formula  space group  case  functional  remark  result
acetylacetone (enol) adsorbed on hydroxylated hexagonal La2O3(0001), with 10.0 OH per nm²  -  coverage 0.83 per nm², reacted: split into C5H7O2 (on La) and H (on O), 1 O-H bond opened  r2SCAN+rVV10  not checked against measurements; one of several forms of this termination; the surface is metastable, as it has a lower form; other products may be lower  reactive adsorption energy relative to the gas-phase molecule (negative = exothermic) -1.63 eV
single tantalum atom on the clean, distorted (100) face of cubic TaN  -  not reacted with the substrate  PBEsol  the same calculation in r2SCAN+rVV10 missed its lab check; rests on an intact structure that is metastable against reacting with the surface; a soft, vacancy-free slab, unlike the real crystal  −E_ads, relative to the free atom (positive for stable adsorption) 5.74 eV
(0001)-oriented α-Al2O3 with its surface hydroxylated to 15.3 bridging OH per nm²  -  C atom (in C10H24MoN3; bonded to 3 H and N; one of 2 alike) of the adsorbed product of the step O-H* + Mo(NtBu)2(NMe2)2 → O-Mo(NtBu)2(NMe2)* + HNMe2, coverage = 0.73/nm2  r2SCAN on r2SCAN+rVV10 geometries  the product may have lower forms  ground-state Bader charge of C 0.31 e; C Bader charge (core-hole state, incl. hole charge) -0.77 e; Bader electrons gained by the adsorbate upon core-hole creation (overestimates the charge transfer) 0.13
clean amorphous InGaZnO4  -  C atom (bonded to 2 F, and to O and Ga of the surface) of intact adsorbed CF2, coverage = 0.86/nm2  r2SCAN on r2SCAN+rVV10 geometries  one small patch, and a learned potential made the glass; at best metastable, as a reacted form is lower; a bond of the surface opens  ground-state Bader charge of C 1.49 e; C Bader charge (core-hole state, incl. hole charge) 0.67 e; Bader electrons gained by the adsorbate upon core-hole creation (overestimates the charge transfer) 1.04
amorphous Si2N2O network  -  reaction Si-O + HBr → Si-Br + H-O of one molecule with one Si-O bond, averaged over 3 representative bonds  r2SCAN+rVV10  barely checked against measurements; a learned potential made the glass; probably about 0.2 eV too low, to judge by coupled cluster on molecules; many such bonds gave no path; at some sites the attacked bond doesn't fully break  barrier height ΔE‡ relative to the infinitely separated molecule and glass 3.55 eV; Ea (from the molecule's lowest state next to the bond) 1.41 eV
SiO2 (amorphous, 4.1 surface OH per nm²)  -  N atom (in a molecule with no bond to the surface; bonded to 2 H and N; accepting 2 H bonds from O; one of 2 alike) of intact adsorbed N2H4, coverage = 0.69/nm2  PBEsol ΔSCF on r2SCAN+rVV10 geometries  not checked against measurements; one small patch, and a learned potential made the glass; the surface is metastable, as it has a lower form  N 1s binding energy shift relative to N bonded to 2 H and N in gas-phase N2H4 1.03 eV
monoclinic hafnium oxide  -  H interstitial complexed with Ba replacing Hf, q = -3, point group C1  RPBE at r2SCAN's lattice  may depend on the cell's size and k-points  shortest H–Hf bond length at the defect 2.029 angstrom
niobium  Im-3m  Al_Nb at the (112) CTB, translated along the interface relative to the ideal geometry  r2SCAN  not checked against measurements; the reference site may not be converged  E_seg at the site nearest the fault plane, negative for binding -0.099 eV
clean (111) surface of platinum  -  reaction [C6H7N]* + Ru(tmm)(CO)3 → [C6H7N]Ru(tmm)(CO)2* + CO (Ru(tmm)(CO)3 = tricarbonyl(trimethylenemethane)ruthenium) at a full inhibitor layer of aniline (bound by aniline → aniline*; 1.8 per nm²), in-plane cell area 1.67 nm²  r2SCAN+rVV10  not checked against measurements; the separated products may be too high  E(separated products) − E(separated reactants) 0.49 eV
oxygen vacancy in amorphous In–Zn–O (In:Zn = 5:1)  -  7-site average, local environment of the O site: 3 In  HSE06  a learned potential made the glass; probably too shallow; leaves out levels buried in the valence band; some of its traps are shallow in r2SCAN, and may ionise in a larger cell  occupied Kohn-Sham defect level with respect to the conduction band edge, charge 0 -0.88 eV
vanadium disilicide  P6222  random distribution of Si on the V sublattice, 10% of V sites, equivalent to 3.2 per 100 total lattice sites  PBEsol  -  N(EF) 0.53 states/(eV atom)
isolated system of one neutral xenon atom and one neutral tantalum atom  -  lowest state found, E(AB) − E(A) − E(B)  scalar-relativistic LDA  not checked against measurements  interatomic potential at 0.4 Å 8435.0 eV; interatomic potential at 0.45 Å 5824.5 eV; interatomic potential at 0.5 Å 4157.9 eV; interatomic potential at 0.6 Å 2276.0 eV; interatomic potential at 0.7 Å 1302.4 eV; interatomic potential at 0.8 Å 772.4 eV
4H-silicon carbide  P63mc  Ge replacing Si, energetically preferred configuration in each charge state  HSE06  not checked against measurements  formation energy change ΔE_form of the defect in charge state 0 for a -1.5% hydrostatic change in cell volume 66 meV; formation energy change ΔE_form of the defect in charge state 0 for a +1.5% hydrostatic change in cell volume -64 meV; formation energy at -2% (001) biaxial strain relative to the unstrained crystal, q = 0 163 meV; formation energy at +2% (001) biaxial strain relative to the unstrained crystal, q = 0 -150 meV; change in defect formation energy at -1% strain under uniaxial stress along [100], charge state 0 31 meV; change in defect formation energy at +1% strain under uniaxial stress along [100], charge state 0 -31 meV
a shorted capacitor of wurtzite Al0.67Sc0.33N (0001) between Pt(111) electrodes  -  8 cation planes thick, ordered alloy with zigzag chains of the rarer cation, fcc Pt strained to fit the film, abrupt single-domain model, with 1/3 N removed and 1/3 O added for each outermost cation at its top interface, polarized toward the top interface, planes counted from the interface that the polarization points away from  r2SCAN+rVV10  not checked against measurements  out-of-plane polar displacement of cations relative to anions in cation layer 1 0.43 angstrom; out-of-plane polar displacement of cations relative to anions in cation layer 2 0.50 angstrom; out-of-plane polar displacement of cations relative to anions in cation layer 3 0.49 angstrom; out-of-plane polar displacement of cations relative to anions in cation layer 4 0.49 angstrom; out-of-plane polar displacement of cations relative to anions in cation layer 5 0.49 angstrom; out-of-plane polar displacement of cations relative to anions in cation layer 6 0.49 angstrom
adsorbed Ti(NH)Br2 on N/Ti-terminated TiN(100)  -  -  r2SCAN+rVV10//rev-vdW-DF2  the same calculation in rev-vdW-DF2 missed its lab check  formation energy (reference phases: Ti(s), HBr(g), NH3(g), H2(g)) -5.69 eV
Co substituting for Si at the coincidence interface of B20 CoSi(001) with Ti(0001)  -  one antisite atom per 1.15 nm², matched at 6:15 surface cells, rotated by 0°, Ti strained by 3.4% and -0.5%  r2SCAN  not checked against measurements; an idealized interface, with no sites tried inside the Ti; the partner has distorted; a lower structure may exist; the host has moments that may be an artifact; the interface was relaxed in a higher electronic state  E_seg at the most stable segregation site, relative to a substitutional site in bulk CoSi (negative if bound) -0.73 eV
CoCp(CO)2/Al(C2H5)3 thermal ALD process for CoAl on Al/Co-terminated CoAl(110)  -  doses: 10 Pa for 2 s then 100 Pa for 10 s, with 5 s purges  a mean-field microkinetic model on r2SCAN+rVV10//rev-vdW-DF2 (worse than guessing on published processes)  this model missed its lab check; the model has no sink for the precursor's carbon, so any that stays limits growth; the slab's lower magnetic state isn't used; no growth of CoAl, with solid C favoured; that may be false, as this functional puts deposition too far uphill  net Al GPC at 200 °C 0.00 atoms/nm²; net Co GPC at 200 °C 0.00 atoms/nm²; net Al GPC at 400 °C 0.00 atoms/nm²; net Co GPC at 400 °C 0.00 atoms/nm²
monoclinic gallium oxide  -  Mn replacing Ga, 6-fold O-coordinated Ga site, mean distance 2.00 Å, total magnetic moment 4 μB for q = 0 and 5 μB for q = -1  DD-r2SCAN + one-dimensional multiphonon theory with HSE06 coupling  the host also self-traps holes; from an extrapolated curve; other routes probably dominate; such values missed their lab check badly, and real capture can be far faster  hole capture cross section by direct multiphonon emission at 300 K for the defect in charge state -1 8.6e-24 cm²
amorphous MoO3 with 4.1 OH/nm² (model of the native oxide on Mo)  -  reaction O-H* + Hf(OtBu)4 → O-Hf(OtBu)3* + tBuOH (Hf(OtBu)4 = tetrakis(tert-butoxo)hafnium), 1.46 nm² supercell, gas pressure 10 Pa  transition-state theory on r2SCAN+rVV10  this method missed its lab check on sticking probabilities; a structure isn't fully relaxed; an upper limit; no saddle was found; one patch of a glass that a learned potential made; with estimated vibrations  log10 of the net rate per site in s⁻¹ at 150 °C, ignoring competing reactions 4.1; log10 of the net rate per site in s⁻¹ at 250 °C, ignoring competing reactions 4.0; log10 of the net rate per site in s⁻¹ at 350 °C, ignoring competing reactions 4.0; log10 of the net rate per site in s⁻¹ at 450 °C, ignoring competing reactions 3.9
isolated system of one neutral tungsten atom and one neutral lead atom  -  lowest state found, E(AB) − E(A) − E(B)  scalar-relativistic CCSD(T)  not checked against measurements; lacks spin-orbit coupling, which matters here  interatomic potential at 2.2 Å -0.223 eV; interatomic potential at 2.4 Å -1.555 eV; interatomic potential at 2.6 Å -2.009 eV
CH3CH(CH3)O ligand loss from Al(CH3CH(CH3)O)I2* to give AlI2* and CH3CH(CH3)O* on aluminum-terminated γ-TiAl(110)  -  -  rev-vdW-DF2  this method puts whole depositions too far uphill  reaction energy at infinite separation of the adsorbed species 0.34 eV
a-InGaZnO (In:Ga:Zn = 2:2:1)  -  O atom (bonded to 2 In, 1 Ga and 1 Zn at 1.86 to 2.33 Å), no defects, quench #2  r2SCAN  such values missed their lab check; a learned potential made the glass  NQCC C_Q for ¹⁷O -2.71 MHz; quadrupolar asymmetry 0.87
a-Ga-Zn-O (cation ratio Ga:Zn = 2:1)  -  O atom (bonded to 2 Ga and 1 Zn at 1.85 to 2.01 Å), no defects, quench #2  HSE06 on r2SCAN geometries  such values missed their lab check; a learned potential made the glass  NQCC C_Q for ¹⁷O 4.95 MHz
Al(110) surface carrying 8.9 adsorbed sulfur atoms per nm², with no termination before adsorption  -  removal of one surface atom as Al(g), 0.90 nm² slab cell  rev-vdW-DF2//r2SCAN+rVV10  not checked against measurements; a rebuilt layer, which a real surface needn't reach; an upper bound  ΔE_removal at the most favorable site found, with any ligands drawn from the surface 3.14 eV
diffusion of the Sc self-interstitial in bulk Al3Sc  -  -  RPBE  the same calculation in r2SCAN missed its lab check; the defect's lowest form includes an antisite, and might come apart; a path might leave an antisite behind  Em 0.79 eV
a-In-Zn-O (cation ratio In:Zn = 1:5)  -  O atom (bonded to 1 In and 3 Zn; 2.80 Å from the defect) at an O vacancy holding two H (charge +2; as one H on metal and a hydroxyl; the missing O was bonded to 1 In and 3 Zn; nearest metals Zn at 1.9 Å, Zn at 2.2 Å, In at 2.3 Å, Zn at 2.8 Å and Zn at 3.1 Å)  r2SCAN  such values missed their lab check; a learned potential made the glass  NQCC C_Q for ¹⁷O 3.35 MHz; quadrupolar asymmetry 0.61
OH⁻ attack on Ge(SiH3)2F–H (molecular model of SiGe) in water with rupture of the Ge–H bond  -  3 additional explicit H₂O, etchant at 1 mol L⁻¹, associative reaction path  r2SCAN-D4/SMD//B3LYP-D4  this method missed its lab check; ωB97M-V's barriers for Ge and SiGe are far above those from measured etch rates  effective activation Gibbs energy at 25 °C (maximum rise above the lowest preceding minimum, reactants included) 80.9 kJ mol⁻¹; log10 of the pseudo-first-order Eyring rate constant per bond in s⁻¹ at 25 °C and 1 mol/L etchant -1.4
pseudomorphic Re on Pd(100)  -  -  r2SCAN+rVV10  this method missed its lab check on wetting; the program warned about an electronic state; the slab's magnetism may be an artefact  energy per atom to bury the first monolayer beneath the top substrate layer -1.28 eV
chlorine-terminated rutile TiO2 (110) facet with 2.6 bridging and 2.6 singly coordinated Cl per nm²  -  etch step *TiCl2 + *O + HF(g) + H2O(g) → *TiCl2-F + *O-H + H2O(g) (HF splitting its H-F bond over TiCl2 and O, with H2O as the proton's relay), initial bond lengths of one Ti at the site: Ti–O 1.83, 1.84, 1.96, 2.01 Å and Ti–Cl 2.47, 2.50 Å, 1.15 nm² cell  HSE06-D3(BJ)//r2SCAN+rVV10  not checked against measurements; a barrierless path may exist; a higher saddle may lie on the way; includes the strain of a crowded layer; other bonds change too; sensitive to the slab's thickness; the barrier may be largely the molecule's release from another site; the saddle covers only a later part of the step  overall activation barrier including product desorption (maximum energy increase from any state to a subsequent one) 1.68 eV
Cl_Si defect in the terminating Si plane of the C54 TiSi2(111) surface  -  chlorine atom shifts off its nominal site on relaxing, crystal axes a < b < c  rev-vdW-DF2  this method missed its lab check on pure metals; the clean surface is partly reconstructed  substitution energy of Cl for Si (Cl referenced to gas-phase HCl minus ½ H2, Si to solid Si) -1.13 eV; segregation energy relative to the equivalent site 4.4 Å below the surface (negative if this site is favored) -3.05 eV
an O vacancy with added Cl near the interface of amorphous SiO2 on amorphous InGaZnO4 (model 2)  -  5.7 Å into the amorphous SiO2 from interface 1  HSE06  one site in one model  total spin magnetisation in charge state +1 0.00 μ_B; shortest bond length of the Cl atom, to Si, charge state +1 2.164 angstrom; IAO atomic charge of Cl for the defect in charge state +1 -0.11 e
H-terminated Ge(100)-(2×1) with one H per dimer atom  -  reaction Ge-H* + WF6 → Ge-WF5* + HF (ligand exchange on a hydrogen-ended surface), in-plane supercell area 1.28 nm²  HSE06-D3(BJ)//r2SCAN+rVV10  not checked against measurements  activation energy from the adsorbed state 1.64 eV; transition-state energy relative to the separated reactants 1.23 eV; reverse activation barrier measured from the adsorbed final state 0.89 eV; effective energy barrier including the desorption step (largest climb from any state to any later state) 1.64 eV